Computed values

- Mg3Y3Ir2Al (P31m), Ag substituting for Ir, 1 in 6: PET-OMat-S (machine-learned potential) energy of substitution 0.84 eV
- W4C3 (I4/mmm), Si substituting for C (site 2 of 2), 1 in 15: r2SCAN+SOC average DOS within approximately ±0.4 eV of the Fermi level 0.403 states/eV per atom